crystal; space group; case; measured; functional; calculated direct gap Eg,dir [eV]
hexagonal diamond elemental silicon; No. 194; uniaxially strained by +2.4% along [1-100]; unstrained Si (Fd-3m): smallest direct gap 3.3 eV (298 K); DFT (PBE); 0.657
RbZn2AsS; I-4m2; -; -; r2SCAN0; 1.765
HfSi₂N₄; No. 6; -; -; DFT (PBE); 2.462
TiHfO4; Cmmm; -; -; DFT-LDA; 2.222
MoS₂ (molybdenum(IV) sulfide); -; 2D slab; -; DFT (PBE); 1.687
Cs2PbCdCl6; P4/mmm; -0.5% biaxial strain in the (001) plane; -; HSE06@PBE; 2.989
Pb₂SnTiO₆; No. 25; -; -; DFT-LDA; 2.297
cubic GeTe; Fm-3m; -; -; hybrid DFT (HSE06); 0.455